Formula  Space group  Theory  Computed Kane energy E$_{P}$ of the lowest direct interband transition [eV]
BaAcAgO3  Pmmn  DFT-r2SCAN  0.29